DFT results

| Formula | Space group | Method | Formation energy from the elements [eV/atom] | experiment |
|---|---|---|---|---|
| rhombohedral Cs1 In4 Ni3 | R-3m, no. 166 | r2SCAN+rVV10 | -0.21 | - |
| orthorhombic Fe2 O3 | Imm2, no. 44 | HSE06 | -1.68 | Fe2 O3 (α, R-3c): formation enthalpy -824.2 kJ/mol, or -1.708 eV/atom (298 K) |
| monoclinic Ag3 Cu1 Zn2 | C2/m, no. 12 | r2SCAN | 0.00 | - |
| trigonal As2 Ge1 Sb2 Si1 | P3m1, no. 156 | r2SCAN | 0.02 | - |
| Ni2Ir3Ge3 | Pbam | PBEsol | -0.17 | - |
| orthorhombic Eu2 N1 Ni1 | Cmcm, no. 63 | r2SCAN | -0.60 | - |
| cubic In3 Ta1 Te4 | I-43m, no. 217 | r2SCAN | -0.25 | - |
| tetragonal Al1 Sc1 Th1 | P4mm, no. 99 | r2SCAN | -0.25 | - |
| rhombohedral B1 Sc1 Tl1 | R-3m, no. 166 | r2SCAN | -0.48 | - |
| monoclinic Br5 Ca1 S3 Sb3 | Pm, no. 6 | r2SCAN+rVV10 | -0.91 | - |
| tetragonal Al1 Cu1 Ge2 P4 | I-4, no. 82 | r2SCAN | -0.30 | - |
| triclinic Mo1 O28 Si8 Y7 | P1, no. 1 | r2SCAN | -3.35 | - |
| Zn3Te2Se | Cc | r2SCAN+rVV10 | -0.62 | - |
| Ta3Nb2O11F2 | Amm2 | r2SCAN+D4 | -3.05 | - |
| tetragonal Pb1 V1 W12 | I4/mmm, no. 139 | r2SCAN | 0.07 | - |
| tetragonal Ga3 I1 | I-42d, no. 122 | r2SCAN+rVV10 | 0.00 | - |